DFT results

At the hybrid DFT (HSE06) level, a substitutional Ni impurity at the Si site ($\mathrm{Ni_{Si}}$) in 3C-SiC (3C polytype, charge -1, spin 3/2, about Td symmetry, nucleus: Ni with 4 C at 1.98 Å, part of the defect and with the most spin) (remark: transition-metal guests' couplings missed their lab check; much of the isotropic part may be the PAW potential's error; the orbital term is left out, and may be large) shows a principal ⁶¹Ni hyperfine value (smallest in size) of 39.5 MHz, a principal ⁶¹Ni hyperfine value (middle in size) of 39.5 MHz, a principal ⁶¹Ni hyperfine value (largest in size) of 39.5 MHz and a core-polarization part of the isotropic ⁶¹Ni hyperfine coupling of 47.3 MHz.

At the r2SCAN+rVV10 level, polar orthorhombic HfO$_{2}$ (space group 29) with cation-site Sc at 6.25% and compensating O vacancies on 1.56% of the O sublattice (in-plane cell vectors of the polar phase's (111) plane scaled by +1% biaxial strain, own orientation of lowest energy, one special quasi-random Hf$_{30}$Sc$_{2}$O$_{63}$ cell) (remark: not checked against measurements) shows an energy relative to the polar Pca21 film of 0.0 meV per formula unit.

According to B2GP-PLYP-D3(BJ)//ωB97X-D3(BJ), the gas-phase dissociation BCl2(NC4H8) → BCl2 + NC4H8 (ligand: pyrrolidino) (remark: not checked against measurements) has a bond dissociation energy at 0 K of 5.39 eV.

According to PBEsol on rescaled r2SCAN geometries, an extra F atom in amorphous Ru72B28 (mean over cells, without zero-point energy) (remark: not checked against measurements; a most stable site has a host atom moved to another place, and a lower one may have been missed; a site's energy may be too low, if the glass itself settled; for H in metallic glasses such barriers are mostly above the measured ones; a learned potential made the glass) has an activation energy of diffusion of 2.02 eV.